Calculated properties

Task: estimate the PBEsol result for AgTlGeSe4 (space group I-4).
Answer: lowest zone-centre optic mode frequency (negative when imaginary) 45.27 cm-1

Task: estimate the PBEsol result for Sc2WB6 (space group P6/mmm).
Answer: lowest zone-centre optic mode frequency (negative when imaginary) 231.8 cm-1, 300 K lattice-scattering resistivity in the basal plane 9.911 micro-ohm cm, phonon resistivity ρph parallel to c at T = 300 K 13.45 micro-ohm cm, electron-phonon coupling strength λ 0.177 and electron mean free path λ (300 K) 29.15 nm

Task: estimate the r2SCAN result for SiGe (space group Fmmm).
Answer: lowest zone-centre optic mode frequency (negative when imaginary) 115.0 cm-1

Q: What does PBEsol give for Rh3NiGa2 (space group P2/m) (keeping the Rh3PtGa2 lattice)?
A: The lowest zone-centre optic mode frequency (negative when imaginary) is 73.85 cm-1.

Q: What does HSE06 give for Cd3ZnS3Te (space group Pm)?
A: The lowest zone-centre optic mode frequency (negative when imaginary) is 44.44 cm-1.

Q: What does SevenNet-l3i5 (machine-learned potential) give for TiAgCl6 (space group P-1)?
A: The lowest zone-centre optic mode frequency (negative when imaginary) is 34.12 cm-1.

Task: estimate the r2SCAN result for TiPd (space group Pmma) (keeping the TiAg lattice).
Answer: lowest zone-centre optic mode frequency (negative when imaginary) 64.90 cm-1

Q: What does r2SCAN give for pyrite-type ZnO2 ((001) biaxial strain, ε = -1.5%)?
A: The lowest zone-centre optic mode frequency (negative when imaginary) is 125.4 cm-1, the mean electronic dielectric constant ε∞ is 3.788 and the directionally averaged long-wavelength refractive index is 1.946.